crystal; symmetry; theory; result
ZnY2Sc; P4/mmm; PBEsol; "lowest ω_opt(Γ) (< 0 if imaginary) 99.84 cm⁻¹; ρ_ab (phonon-limited, 300 K) 62.39 uOhm cm; phonon contribution to the c-axis resistivity at 300 K 133.1 uOhm cm; total EPC strength λ 0.630; electron mean free path at 300 K 2.221 nm"
cubic intermetallic LiScAuAl; F-43m, no. 216; r2SCAN; lowest ω_opt(Γ) (< 0 if imaginary) 173.0 cm⁻¹